crystal, space group, system, theory, remark, result
C, Fd-3m, "interstitial C next to interstitial C, charge -1, spin 1/2, about C1 symmetry, nucleus: C with 3 C at 1.28 to 1.38 Å, part of the defect, 2.4 Å from the atom with the most spin", DD-PBE0 on HSE06 geometries, -, isotropic HFCC for ¹³C 3.60 MHz; ¹³C anisotropic hyperfine parameter b (A∥ = a + 2b) 5.05 MHz; net spin within the atom's Voronoi cell 0.036 electrons
4H-SiC, -, "C self-interstitial complexed with an As-for-Si substitution, 4H polytype, charge 0, spin 1/2, on the hexagonal site of Si, about Cs symmetry, nucleus: C with 4 Si at 1.85 to 1.91 Å, 2.64 Å from the atom with the most spin, mean of 2 alike", r²SCAN on HSE06 geometries, in a test radical the isotropic part was over 25% off the all-electron value, isotropic HFCC for ¹³C 26.1 MHz; ¹³C anisotropic hyperfine parameter b (A∥ = a + 2b) 2.94 MHz